{"compound": "BiNaGeO4", "space_group": "Pnma, #62", "method": "r²SCAN", "4p-projected electron count per Ge site in the occupied bands": 1.0, "mean energy of the filled germanium 4p states measured from the valence band edge [eV]": -4.12, "2p-projected electron count per O site in the occupied bands": 5.1, "mean energy of the filled oxygen 2p states measured from the valence band edge [eV]": -2.63}
{"compound": "Nb6IrGa", "space_group": "Pm-3", "method": "r²SCAN", "4p-projected electron count per Ga site in the occupied bands": 2.3, "centroid of the occupied Ga 4p PDOS (EF = 0) [eV]": -3.00}
{"compound": "Ag3SbF12", "space_group": "P-1, #2", "method": "r²SCAN", "2p-projected electron count per F site in the occupied bands": 5.6, "mean energy of the filled fluorine 2p states measured from the valence band edge [eV]": -3.63}
{"compound": "Zn3Cu3Ni2", "space_group": "Pmmm, #47", "method": "r²SCAN", "3d-projected electron count per Ni site in the occupied bands": 9.1, "centroid of the occupied Ni 3d PDOS (EF = 0) [eV]": -1.77, "3d-projected electron count per Cu site in the occupied bands": 9.8, "centroid of the occupied Cu 3d PDOS (EF = 0) [eV]": -3.36, "3d-projected electron count per Zn site in the occupied bands": 10, "centroid of the occupied Zn 3d PDOS (EF = 0) [eV]": -7.71}
{"compound": "Ag3CoY4", "space_group": "P4/mmm, #123", "method": "r²SCAN", "4d-projected electron count per Y site in the occupied bands": 2.2, "centroid of the occupied Y 4d PDOS (EF = 0) [eV]": -1.80, "3d-projected electron count per Co site in the occupied bands": 7.8, "centroid of the occupied Co 3d PDOS (EF = 0) [eV]": -1.90, "4d-projected electron count per Ag site in the occupied bands": 9.7, "centroid of the occupied Ag 4d PDOS (EF = 0) [eV]": -5.25}
{"compound": "AuPd3Sr2Ge4", "space_group": "P-4m2, #115", "method": "r²SCAN", "4p-projected electron count per Ge site in the occupied bands": 3.1, "centroid of the occupied Ge 4p PDOS (EF = 0) [eV]": -3.01}
{"compound": "Sc2Sr2Sb2S", "space_group": "I4/mmm, #139", "method": "r2SCAN+rVV10", "3d-projected electron count per Sc site in the occupied bands": 2.0, "centroid of the occupied Sc 3d PDOS (EF = 0) [eV]": -2.71, "5s-projected electron count per Sb site in the occupied bands": 1.7, "centroid of the occupied Sb 5s PDOS (EF = 0) [eV]": -9.83, "5p-projected electron count per Sb site in the occupied bands": 4.5, "centroid of the occupied Sb 5p PDOS (EF = 0) [eV]": -2.95}
{"compound": "Sc3Sb2O2", "space_group": "C2/m, #12", "method": "r²SCAN", "2p-projected electron count per O site in the occupied bands": 4.9, "centroid of the occupied O 2p PDOS (EF = 0) [eV]": -5.64}
{"compound": "Tutton salt K2Mg(SeO4)2·6H2O", "method": "r²SCAN", "3p-projected electron count per K site in the occupied bands": 6.0, "mean energy of the filled potassium 3p states measured from the valence band edge [eV]": -10.65, "1s-projected electron count per H site in the occupied bands": 0.4, "mean energy of the filled hydrogen 1s states measured from the valence band edge [eV]": -6.26, "4p-projected electron count per Se site in the occupied bands": 1.4, "mean energy of the filled selenium 4p states measured from the valence band edge [eV]": -4.63}
{"compound": "Sc3PdCu2", "space_group": "P-3m1", "method": "r²SCAN", "3d-projected electron count per Sc site in the occupied bands": 1.9, "centroid of the occupied Sc 3d PDOS (EF = 0) [eV]": -2.05, "4d-projected electron count per Pd site in the occupied bands": 9.3, "centroid of the occupied Pd 4d PDOS (EF = 0) [eV]": -3.78, "3d-projected electron count per Cu site in the occupied bands": 9.7, "centroid of the occupied Cu 3d PDOS (EF = 0) [eV]": -3.30}
{"compound": "C14H9IN4O2", "space_group": "P-1, #2", "method": "r2SCAN+rVV10", "2p-projected electron count per N site in the occupied bands": 2.8, "mean energy of the filled nitrogen 2p states measured from the valence band edge [eV]": -5.42, "5p-projected electron count per I site in the occupied bands": 4.9, "mean energy of the filled iodine 5p states measured from the valence band edge [eV]": -1.39}
{"compound": "Rb2GeTeSe2", "space_group": "C2/m", "method": "r2SCAN+rVV10", "4p-projected electron count per Rb site in the occupied bands": 6.0, "mean energy of the filled rubidium 4p states measured from the valence band edge [eV]": -10.67, "4s-projected electron count per Ge site in the occupied bands": 1.3, "mean energy of the filled germanium 4s states measured from the valence band edge [eV]": -9.22, "4p-projected electron count per Ge site in the occupied bands": 2.3, "5s-projected electron count per Te site in the occupied bands": 1.8}